AlNaAsI in No. 69, biaxially strained by -1% in the (010) plane / DFT-PBE / theoretical band gap 1.18 eV